Calculated properties

With DFT (LDA), we obtain for MnInAl2 (I4/mmm) a near-Fermi-level density of states (DOS, window half-width ≈ 0.2 eV) of 0.501 states/eV per atom, a mean magnitude of the group velocity on the Fermi surface of 2.926 10⁵ m/s, a spin polarization ratio near the Fermi energy of 2.62 %, a shear modulus (VRH average) of 46.34 GPa, an isotropic Young's modulus in the Voigt–Reuss–Hill (VRH) scheme of 122.2 GPa and an elastic stiffness c11 of 170.4 GPa.

Calculations on magnesium zirconate (R$\bar{3}$c) with HSE06+BSE yield an index of refraction n at a wavelength of 589 nm accounting for electron-hole attraction of 2.135.

With SOGGA11, we obtain for ZnMnF$_{4}$ (Pnc2) (remark: not the ground state) a highest spin moment of any atom of 4.649 μB.

Calculations on ZnLiNaS$_{2}$ (P3m1) ((0001) biaxial strain, ε = +0.75%) with WC yield a harmonic average of the effective mass of holes over crystal directions of 0.684 mₑ.

With PET-MAD-S 1.6 (machine-learned potential), we obtain for AlCuTi$_{2}$ (P2$_{1}$/m) a lowest Γ-point phonon frequency excluding acoustic modes (imaginary reported as negative) of 120.2 1/cm.

With OFR2, we obtain for 1T-TaS2 (P-3m1) (+2% uniaxial strain along [11-20]) a near-Fermi-level density of states (DOS, window half-width ≈ 0.2 eV) of 0.547 states/eV per atom and a mean magnitude of the group velocity on the Fermi surface of 4.973 10⁵ m/s.

With MS0, we obtain for AlMnNb (P6$_{3}$/mmc) (non-spin-polarized) (remark: doubtful: it includes the strain energy of another functional's geometry) a total energy relative to the ferromagnetically initialized calculation of 816.5 meV per Mn atom.

With DFT (PBEsol), we obtain for Sc$_{6}$S$_{2}$OSe$_{6}$ (Imm2) ((001) biaxial strain, ε = -3.6%) a calculated lowest direct bandgap of 2.119 eV.

Calculations on TiSHCl (R3m) with rev-vdW-DF2 yield an elastic stiffness c33 of 46.46 GPa, an elastic stiffness c44 of 10.11 GPa and a Poisson's ratio from the Hill-averaged bulk and shear moduli of 0.252.

With HSE06+D3, we obtain for C12H12N2S2 (P-1) (at 3 GPa) an average volume per atom of 8.9 Å^3/atom.

With r2SCANh, we obtain for scandium oxyiodide (C2/m) (ε$_{biax}$ = -3% in the (100) plane, all other strains zero) a calculated bandgap energy of 2.88 eV.

Calculations on PbPd$_{3}$ (Pm$\bar{3}$m) with DFT (r2SCAN) yield a near-Fermi-level density of states (DOS, window half-width ≈ 0.2 eV) of 0.334 states/eV per atom and a mean magnitude of the group velocity on the Fermi surface of 2.320 10⁵ m/s.

Calculations on Fe$_{2}$VC (Pna2$_{1}$) (-1.5% uniaxial deformation along [100]) with DFT (PBEsol) yield a longest C–X distance (X = first-shell neighbor) of 2.411 Å and an average transverse strain of 0.550 %.

With PET-OMAD-S (machine-learned potential), we obtain for Sr3Au6Zn3AlGa2 (F222) (-1.5% biaxial strain in the (010) plane) an average volume per atom of 20.7 Å^3/atom.

Calculations on C$_{6}$N$_{6}$Se$_{3}$ (P2$_{1}$/m) with rVV10 yield an average first-shell bond length around the Se site of 1.912 Å.

Calculations on K2ZrF6 (P-62m) (on the lattice of K2UF6) with DFT (PBEsol) yield a shear modulus (VRH average) of 17.03 GPa, an isotropic Young's modulus in the Voigt–Reuss–Hill (VRH) scheme of 43.07 GPa, an elastic stiffness c11 of 59.70 GPa, an elastic stiffness c12 of 26.72 GPa and an elastic stiffness c13 of 4.62 GPa.

Calculations on Si5CSn4 (R3m) (-0.5% biaxial strain in the (11-20) plane) with GFN1-xTB (tight binding) yield an average volume per atom of 22.8 Å^3/atom.

Calculations on UO$_{2}$Br (Cmcm) (+1.6% uniaxial deformation along [100]) with LDA+U+SOC yield a magnetization M of 0.05 μ_B/atom.

With DFT (LDA), we obtain for MoTi$_{4}$GeSi$_{2}$ (Imm2) ((001) biaxial strain, ε = -1.2%) a near-Fermi-level density of states (DOS, window half-width ≈ 0.2 eV) of 0.656 states/eV per atom.

With MACE-MPA-0 (machine-learned potential), we obtain for Al$_{6}$CuCo$_{3}$ (P3m1) an average volume per atom of 13.9 Å^3/atom.

With WC, we obtain for YBaSb (I4/mmm) (lattice parameters set to BaYBi values) a near-Fermi-level density of states (DOS, window half-width ≈ 0.2 eV) of 1.305 states/eV per atom.

Calculations on PdFe$_{4}$Hf (F$\bar{4}$3m) with hybrid DFT (HSE06) yield a calculated bandgap energy of 0.00 eV.

Calculations on palmierite-type Ba3Nb2O8 (R-3m) (+1% biaxial strain in the (0001) plane) with PET-OMat-S+D3(BJ) (machine-learned potential) yield a strain energy of 1.017 meV/atom and a mean in-plane stress (negative in compression) of 0.901 GPa.

With rev-vdW-DF2, we obtain for MoVPt2Te8 (P2) a magnetization M of 0.04 μ_B/atom.

Calculations on Sr4Ca2SnGeSe8 (C2/m) with DFT (r2SCAN) yield a calculated lowest direct bandgap of 1.992 eV.

With SevenNet-0 (machine-learned potential), we obtain for PbGaEu (P6$_{3}$/mmc) an elastic stiffness c44 of 17.56 GPa, a Poisson's ratio from the Hill-averaged bulk and shear moduli of 0.372, a v$_{L}$ (polycrystal) of 2.559 km/s, a transverse sound velocity v$_{t}$ of the polycrystalline aggregate of 1.155 km/s and a Debye temperature from elastic constants of 126.3 K.

With hybrid DFT (HSE06), we obtain for Pt$_{6}$HfGe$_{6}$ (P6/mmm) a calculated bandgap energy of 0.00 eV.

With DFT (r2SCAN), we obtain for γ-cesium lead triiodide (Pnma) ((001) biaxial strain, ε = -0.75%) a calculated bandgap energy of 2.90 eV.

With mBJ, we obtain for CuNa$_{4}$I$_{5}$ (R$\bar{3}$m) an electron effective mass of 0.74 mₑ.

Calculations on SnCo$_{2}$Mn (I4/mmm) with DFT (PBEsol) (remark: not the ground state) yield a volumetric mass density of 9.471 g/cm3, an average nearest-neighbor distance ⟨d$_{NN}$⟩ of 2.566 Å, a cell parameter a of 3.951 Å, a c of 6.550 Å and an avg. NN distance at the Co site (14 neighbors) of 2.732 Å.

Calculations on Sn$_{4}$VTe$_{10}$ (P$\bar{3}$m1) (-3% strain along the [11$\bar{2}$0] axis, no transverse cell relaxation) with HSE06+D3(BJ) yield a magnetization M of 0.12 μ_B/atom.

Calculations on Zn$_{2}$Ba$_{2}$Se$_{3}$S (P1) with hybrid DFT (HSE06) yield a calculated bandgap energy of 2.87 eV.